DFT results

Formula, Space group, Case, Functional, Remark, Result
orthorhombic Hf0.5Zr0.5O2(100) on amorphous SiO2, -, Hf atom (bonded to 7 O at 1.98 to 2.68 Å and 1 H at 2.04 Å; bonded to the added H; 0.8 Å into the orthorhombic Hf0.5Zr0.5O2 from the interface) at an O vacancy with added H (charge +1; 0.8 Å into the orthorhombic Hf0.5Zr0.5O2 from the interface) in a stack, PBEsol ΔSCF on HSE06 geometries, atoms' shifts narrowly missed their lab check; one small model of the interface; the alloy is an ordered stand-in; the frozen core made Hf's shifts 21% too large in test molecules, "Hf 4f core-level shift relative to the same atom in the defect-free structure 0.37 eV; Hf 4f core-level shift in the initial-state approximation, with respect to the same atom in the absence of the defect 0.48 eV; Hf 4f chemical shift due to final-state effects, relative to the same atom in the defect-free system -0.11 eV"
a-HfO2/1L-MoS2 heterostructure, -, Hf atom (bonded to 5 O at 1.97 to 2.25 Å and 1 F at 2.07 Å; bonded to the added F; 2.2 Å into the amorphous HfO2 from the interface) at an O vacancy with added F (charge +1; 1.0 Å into the amorphous HfO2 from the interface) in a stack, PBEsol ΔSCF on HSE06+D3(BJ) geometries, atoms' shifts narrowly missed their lab check; one small model of the interface; the frozen core made Hf's shifts 21% too large in test molecules, "Hf 4f XPS peak shift toward higher binding energy from the average position inside the amorphous HfO2 before the defect is introduced 0.53 eV; Hf 4f initial-state shift with respect to the average binding energy in the interior of the amorphous HfO2 without the defect 0.50 eV; Hf 4f final-state shift, referenced to the mean peak position in the interior of the pristine amorphous HfO2 0.03 eV"
amorphous HfO2 between TaN(001) electrodes with 4.8 more O per nm², -, Hf atom (bonded to 5 O at 2.03 to 2.29 Å and 1 N at 2.14 Å; bonded to the added N; 3.0 Å into the amorphous HfO2 from the electrode's outer plane) at N on O's site (2.1 Å into the amorphous HfO2 from the electrode's outer plane) in a stack, PBEsol ΔSCF on r2SCAN geometries, "atoms' shifts narrowly missed their lab check; one small model of the interface; the stack has a lower, rebuilt form; includes a wider rearrangement of the stack; the frozen core made Hf's shifts 21% too large in test molecules", "Hf 4f core-level shift relative to the same atom in the defect-free structure -0.37 eV; Hf 4f core-level shift in the initial-state approximation, with respect to the same atom in the absence of the defect -0.28 eV; Hf 4f chemical shift due to final-state effects, relative to the same atom in the defect-free system -0.09 eV"
a-HfO2-coated a-Al2O3, -, Hf atom (bonded to 6 O at 1.95 to 2.29 Å; 2.4 Å from the defect's centre; 3.5 Å into the amorphous HfO2 from the interface) at an O vacancy (charge +2; 5.1 Å into the amorphous HfO2 from the interface) in a stack, r2SCAN ΔSCF on HSE06 geometries, atoms' shifts narrowly missed their lab check; one small model of the interface; includes a wider rearrangement of the stack; the frozen core made Hf's shifts 21% too large in test molecules, Hf 4f XPS peak shift toward higher binding energy from the average position inside the amorphous HfO2 before the defect is introduced 0.45 eV
a-HfO2-coated a-In2O3, -, Hf atom (bonded to 6 O at 1.94 to 2.45 Å and 1 S at 2.74 Å; bonded to the added S; 3.4 Å into the amorphous HfO2 from the interface) at an O vacancy with added S (charge +2; 2.6 Å into the amorphous HfO2 from the interface) in a stack, PBEsol ΔSCF on HSE06 geometries, atoms' shifts narrowly missed their lab check; one small model of the interface; includes a wider rearrangement of the stack; the frozen core made Hf's shifts 21% too large in test molecules, "Hf 4f XPS peak shift toward higher binding energy from the average position inside the amorphous HfO2 before the defect is introduced -0.34 eV; Hf 4f initial-state shift with respect to the average binding energy in the interior of the amorphous HfO2 without the defect -0.22 eV; Hf 4f final-state shift, referenced to the mean peak position in the interior of the pristine amorphous HfO2 -0.12 eV"
a-HfO2-coated a-In3GaZn2O8, -, Hf atom (bonded to 6 O at 2.00 to 2.33 Å; 2.2 Å from the defect's centre; at the interface) at an O vacancy (charge +2; 0.1 Å into the amorphous HfO2 from the interface) in a stack, r2SCAN ΔSCF on HSE06 geometries, atoms' shifts narrowly missed their lab check; one small model of the interface; includes a wider rearrangement of the stack; atoms move off their sites; the frozen core made Hf's shifts 21% too large in test molecules, Hf 4f XPS peak shift toward higher binding energy from the average position inside the amorphous HfO2 before the defect is introduced 0.28 eV
a-HfO2/1L-WSe2 heterostructure, -, Hf atom (bonded to 6 O at 2.04 to 2.29 Å; 3.4 Å from the defect's centre; 5.1 Å into the amorphous HfO2 from the interface) at interstitial H (charge +1; 6.7 Å into the amorphous HfO2 from the interface) in a stack, HSE06 ΔSCF on HSE06+D3(BJ) geometries, atoms' shifts narrowly missed their lab check; one small model of the interface; includes a wider rearrangement of the stack; the frozen core made Hf's shifts 21% too large in test molecules, Hf 4f core-level shift relative to the same atom in the defect-free structure 0.15 eV
Mo(110)/monoclinic HfO2(010)/Mo(110) stack, -, Hf atom (bonded to 6 O at 2.08 to 2.38 Å; 3.9 Å from the defect's centre; 2.8 Å into the monoclinic HfO2(010) from the electrode's outer plane) at H on O's site (1.8 Å into the monoclinic HfO2(010) from the electrode's outer plane) in a stack, r2SCAN ΔSCF, "atoms' shifts narrowly missed their lab check; one small model of the interface; atoms move off their sites; without the defect, a final state screened by an electron from the metal, up to 1 eV under the poorly screened one; a final state screened by an electron from the metal, up to 1 eV under the poorly screened one; the frozen core made Hf's shifts 21% too large in test molecules", Hf 4f core-level shift relative to the same atom in the defect-free structure -0.45 eV
monoclinic ZrO2, -, "Hf on the Zr site neighboring Mg on the Zr site (HfZr–MgZr), charge 0, atom: Hf with 7 O at 2.05 to 2.26 Å, part of the defect", r2SCAN ΔSCF, "such values missed their lab check, which had only other elements; the frozen core may make Hf's shifts 10 to 20% too large", ΔE_B(Hf 4f) relative to Hf_Zr (q = 0) -0.14 eV; initial-state contribution to the Hf 4f core-level shift relative to substitutional Hf on the Zr site in charge state 0 -0.15 eV; core-hole screening contribution to the Hf 4f binding-energy shift with respect to substitutional Hf_Zr with charge 0 0.01 eV
m-HfO2, -, "Ba on the Hf site neighboring C on the O site (BaHf–CO), charge +2, on the O site with 3 Hf at 2.04 to 2.14 Å, atom: Hf with 6 O at 2.06 to 2.22 Å and 1 C at 2.39 Å, 2.3 Å from the defect", HSE06 ΔSCF on r2SCAN geometries, "such values missed their lab check, which had only other elements; the frozen core may make Hf's shifts 10 to 20% too large", "E_B(Hf 4f) − E_B(Hf 4f, perfect crystal) 0.44 eV"
β-Ga2O3, C2/m, "Hf on Ga's site next to In on Ga's site, charge +1, on the Ga site with 6 O at 1.94 to 2.07 Å, atom: Hf with 6 O at 2.01 to 2.15 Å, part of the defect", HSE06 ΔSCF on r2SCAN geometries, "such values missed their lab check, which had only other elements; the frozen core may make Hf's shifts 10 to 20% too large", ΔE_B(Hf 4f) relative to Hf_Ga (q = +1) 0.00 eV
wurtzite AlN, -, "Hf on the Al site neighboring Y on the Al site (HfAl–YAl), charge +1, atom: Hf with 5 N at 2.02 to 2.77 Å, part of the defect", PBEsol ΔSCF on r2SCAN geometries, "such values missed their lab check, which had only other elements; the frozen core may make Hf's shifts 10 to 20% too large", ΔE_B(Hf 4f) relative to Hf_Al (q = +1) -0.21 eV